First-principles data

crystal & symmetry & theory & result \\
\hline
intermetallic Dy₂Au₂In & P4/mbm, #127 & r2SCAN & modulus of rigidity (G) 35.1 GPa; elastic modulus 93.3 GPa; transverse contraction ratio 0.33; density ρ 12 g cm⁻³; bulk modulus B 91.6 GPa; elastic anisotropy (universal index) 0.46 \\
bismuth magnesium sulfide (Bi₂MgS₄) & R3̄m, #166 & r2SCAN+rVV10 & computed Eg (direct) 1.50 eV; computed Eg (with SOC) 0.83 eV \\